chlorinated rutile TiO2(110), with 2.6 terminal Cl and 2.6 bridging Cl per nm², etch step *TiCl2 + HF(g) → *TiCl2-F + H (on 1 O), where F is shared with Ti (HF splitting its H-F bond), at a site where one Ti atom starts bonded to O at 1.83, O at 1.84, O at 1.96, O at 2.01, Cl at 2.47, Cl at 2.50 Å, 1.15 nm² cell; r²SCAN+rVV10 (remark: includes the strain of a crowded layer; sensitive to the slab's thickness; the saddle covers only a later part of the step); Ti-F distance at the transition state (a bond that the reaction forms) 2.38 Å; F-H distance at the transition state (a bond that the reaction breaks) 0.97 Å; lower bound on the transition state's imaginary frequency 153 cm-1
clean Ta-terminated θ-TaN(0001), ordered monolayer of the phosphonic acid C18H39O3P (R-PO(OH)2 → RPO3H* + ½ H2, R = octadecyl), molecular coverage 3.36 nm⁻², 1 per periodic cell; r²SCAN+rVV10 on rev-vdW-DF2 geometries (remark: not checked against measurements); work function of the uncoated surface 5.24 eV
rock salt magnesium monoxide, iron at an interstitial site, charge state +3, 5 unpaired electrons, free-carrier scattering neglected, defect concentration 1 × 10²⁰ cm⁻³; HSE06 (partly with r²SCAN force constants) + T-matrix and Boltzmann transport (remark: the same calculation in r2SCAN missed its lab check on dopants that give free carriers; the defect's scattering is probably a little low; leaves out scattering by the defect's spin or reorientation); lattice thermal conductivity at 300 K (free paths limited by boundaries to 20 nm) 13.1 W/(m K); lattice thermal conductivity at 300 K (free paths limited by boundaries to 100 nm) 18.2 W/(m K); lattice thermal conductivity at 300 K (free paths limited by boundaries to 1000 nm) 22.7 W/(m K)
hydroxylated monoclinic HfO₂(1̄11) with 2.3 terminal and 2.3 bridging OH/nm², reaction O-H* + Cu(dmap)2 → O-Cu(dmap)* + Hdmap (first ligand exchange; dmap = 1-dimethylamino-2-propoxo), lateral cell area of 1.31 nm²; rev-vdW-DF2//r²SCAN+rVV10 (remark: not checked against measurements); adsorption energy before reaction (negative if bound) -1.74 eV; reaction energy (from the separated reactants to the separated products) -0.32 eV; reaction energy (from the separated reactants to the separated products, at the best site found) -1.09 eV; reaction energy (from the separated reactants to the adsorbed products, before desorption) -2.08 eV; desorption energy of the gaseous product 1.76 eV